| formula | space group | theory | mass density [g/cm^3] | energy relative to the most stable decomposition products [meV/atom] | E<sub>coh</sub> [eV per atom] |
|---|---|---|---|---|---|
| monoclinic MgHg<sub>2</sub>Te<sub>3</sub> | #9 | r2SCAN+rVV10 | 6.53 | 13 | 2.24 |